Calculated properties

Within AM05, AuAlSb4O12 (P2/m) (remark: doubtful) is found to have a mean density of states in a window of roughly ±0.4 eV centred on E_F of 0.098 states/eV per atom. Within DFT (LDA), Zr2CN (Pmmn) is found to have a mean density of states in a window of roughly ±0.4 eV centred on E_F of 0.232 states/eV per atom. Within rev-vdW-DF2, NbSn3Se8 (P-6m2) (-2.4% [11-20] uniaxial strain) is found to have a mean density of states in a window of roughly ±0.4 eV centred on E_F of 0.508 states/eV per atom. Within PBE+D3(BJ), AlPN2 (Amm2) (remark: doubtful) is found to have a mean density of states in a window of roughly ±0.4 eV centred on E_F of 0.203 states/eV per atom.